Mn2FeS4 (Cm), neutral Mn vacancy (VMn) (4-fold site), 28-atom supercell, referenced to the pure elements
functional: PET-OMat-S (machine-learned potential)
remark: doubtful
energy of formation: 0.85 eV

orthorhombic ruthenium diboride
functional: PBEsol
density of states N(E) averaged over approximately EF ± 0.4 eV: 0.258 states/eV per atom